rhombohedral CdZn₄S₃Se₂ (space group R3m, no. 160); PET-MAD-S 1.6 (machine-learned potential); frequency of the lowest Γ-point optical mode (negative values denote imaginary frequencies): 34.18 cm^-1
GaAlB2N4 (space group Pm); DFT (PBE); frequency of the lowest Γ-point optical mode (negative values denote imaginary frequencies): 202.8 cm^-1; direction-averaged optical dielectric constant: 5.199; mean long-wavelength refractive index: 2.280
tetragonal HfSnO₄ (space group P4̄m2, no. 115); DFT (PBEsol); frequency of the lowest Γ-point optical mode (negative values denote imaginary frequencies): 37.39 cm^-1; direction-averaged optical dielectric constant: 5.250; mean long-wavelength refractive index: 2.291; birefringence Δn (ne − no): -0.064
Mg4TiSiO8 (space group P3m1); SevenNet-l3i5 (machine-learned potential); frequency of the lowest Γ-point optical mode (negative values denote imaginary frequencies): 115.6 cm^-1
tetragonal Ca₂AuAlO₄ (space group P4/mmm, no. 123); MACE-MPA-0 (machine-learned potential); frequency of the lowest Γ-point optical mode (negative values denote imaginary frequencies): -181.7 cm^-1
rhombohedral KNbO₃ (space group R3m, no. 160), +0.5% uniaxial strain along [11-20]; DFT (PBE); frequency of the lowest Γ-point optical mode (negative values denote imaginary frequencies): 172.3 cm^-1; direction-averaged optical dielectric constant: 5.120; mean long-wavelength refractive index: 2.263; vs observed: unstrained KNbO3 (Amm2): electronic permittivity 4.69, refractive index 2.3
1T-PtSe₂ (space group P3̄m1, no. 164), -3% biaxial strain in the (0001) plane, other dimensions held; PBE+D3(BJ); frequency of the lowest Γ-point optical mode (negative values denote imaginary frequencies): 165.8 cm^-1
tetragonal SrAl₂ZrO₆ (space group I4̄2m, no. 121); r2SCAN meta-GGA; frequency of the lowest Γ-point optical mode (negative values denote imaginary frequencies): -233.0 cm^-1
stage-1 LiC₆, +1.5% biaxial strain in the (0001) plane; PET-OMAD-S (machine-learned potential); frequency of the lowest Γ-point optical mode (negative values denote imaginary frequencies): 332.8 cm^-1
PtSi (space group P213); SevenNet-0 (machine-learned potential); frequency of the lowest Γ-point optical mode (negative values denote imaginary frequencies): 15.55 cm^-1
trigonal Pb₂MgS₂Se (space group P3m1, no. 156); PET-OMAD-S (machine-learned potential); frequency of the lowest Γ-point optical mode (negative values denote imaginary frequencies): 47.56 cm^-1
rutile VO₂ (space group P4₂/mnm, no. 136); DFT (PBEsol); frequency of the lowest Γ-point optical mode (negative values denote imaginary frequencies): -236.9 cm^-1
tetragonal LiAgIn₂S₄ (space group I4̄, no. 82); PET-OMat-S (machine-learned potential); frequency of the lowest Γ-point optical mode (negative values denote imaginary frequencies): 50.61 cm^-1
monoclinic YInGa₄N₆ (space group Cm, no. 8); PET-MAD-S 1.6+D3(BJ) (machine-learned potential); frequency of the lowest Γ-point optical mode (negative values denote imaginary frequencies): 117.5 cm^-1
rhombohedral Ga₇AlSb₂As₆ (space group R3, no. 146); GFN1-xTB (tight binding); frequency of the lowest Γ-point optical mode (negative values denote imaginary frequencies): 50.98 cm^-1
monoclinic Y₂ScInN₄ (space group C2/m, no. 12), -1% biaxial strain in the (100) plane; DFT (PBE); frequency of the lowest Γ-point optical mode (negative values denote imaginary frequencies): 107.8 cm^-1; direction-averaged optical dielectric constant: 9.379; mean long-wavelength refractive index: 3.062
Ge5Si (space group P3m1); GFN1-xTB (tight binding); frequency of the lowest Γ-point optical mode (negative values denote imaginary frequencies): 48.44 cm^-1
YScIr4 (space group F-43m); PET-OMat-S (machine-learned potential); frequency of the lowest Γ-point optical mode (negative values denote imaginary frequencies): 30.17 cm^-1
ZnO, +3% biaxial strain in the (0001) plane; WC; frequency of the lowest Γ-point optical mode (negative values denote imaginary frequencies): 121.0 cm^-1
tetragonal Ba₂BiTaO₆ (space group I4/m, no. 87), +1.2% uniaxial strain along [001]; r2SCAN meta-GGA; frequency of the lowest Γ-point optical mode (negative values denote imaginary frequencies): 35.86 cm^-1
ZrNbN2 (space group P4/mmm), -2.4% biaxial strain in the (110) plane; DFT (PBE); frequency of the lowest Γ-point optical mode (negative values denote imaginary frequencies): 133.5 cm^-1
orthorhombic ordered Ge₀.₂₅Si₀.₇₅ (space group Imm2, no. 44), +0.5% biaxial strain in the (010) plane; Tersoff (force field); frequency of the lowest Γ-point optical mode (negative values denote imaginary frequencies): 131.6 cm^-1
W2SeTe3 (space group P3m1); PBE+D3(BJ); frequency of the lowest Γ-point optical mode (negative values denote imaginary frequencies): 28.34 cm^-1
trigonal Nb₄BCTe₂ (space group P3̄m1, no. 164); SevenNet-0 (machine-learned potential); frequency of the lowest Γ-point optical mode (negative values denote imaginary frequencies): -238.0 cm^-1
cubic Tl₂InVF₆ (space group Fm3̄m, no. 225); PET-OMat-S (machine-learned potential); frequency of the lowest Γ-point optical mode (negative values denote imaginary frequencies): -75.76 cm^-1
CsGaF4 (space group I-4m2); SevenNet-l3i5 (machine-learned potential); frequency of the lowest Γ-point optical mode (negative values denote imaginary frequencies): -45.88 cm^-1
rhombohedral ordered Ga₀.₅Al₀.₅P (space group R3m, no. 160); SevenNet-0 (machine-learned potential); frequency of the lowest Γ-point optical mode (negative values denote imaginary frequencies): 90.87 cm^-1
orthorhombic InGaPAs (space group Pmm2, no. 25), +1.5% biaxial strain in the (001) plane, other dimensions held; MACE-MPA-0+D3(BJ) (machine-learned potential); frequency of the lowest Γ-point optical mode (negative values denote imaginary frequencies): 72.28 cm^-1
hexagonal Zr₄AlC₃ (space group P6₃/mmc, no. 194); MACE-MPA-0 (machine-learned potential); frequency of the lowest Γ-point optical mode (negative values denote imaginary frequencies): 48.88 cm^-1
δ-TiH2 (space group Fm-3m), -2.4% uniaxial strain along [111]; DFT (PBEsol); frequency of the lowest Γ-point optical mode (negative values denote imaginary frequencies): 1124 cm^-1
Mg2Bi (space group Fm-3m); MACE-MPA-0 (machine-learned potential); frequency of the lowest Γ-point optical mode (negative values denote imaginary frequencies): 88.25 cm^-1
anatase-type SnO₂ (space group I4₁/amd, no. 141), -4.5% biaxial strain in the (100) plane; DFT (PBEsol); frequency of the lowest Γ-point optical mode (negative values denote imaginary frequencies): 116.1 cm^-1; direction-averaged optical dielectric constant: 3.941; mean long-wavelength refractive index: 1.985; vs observed: unstrained SnO2 (P42/mnm): refractive index 2.1; unstrained SnO2 (rutile, P42/mnm): electronic permittivity 3.9